Formula & System & Functional & Remark & Carbon partial atomic charge (IAO scheme, ground state) [e] \\
\hline
SiO2-covered 4H-SiC(1-100) & added C atom (bonded to 1 O at 1.11 Å and 1 Si at 2.00 Å with an angle of 175°; 5.2 Å into the amorphous SiO2 from the interface) at interstitial C (charge +2; 5.2 Å into the amorphous SiO2 from the interface) in a stack & HSE06 & one small model of the interface; atoms move off their sites & 0.37 \\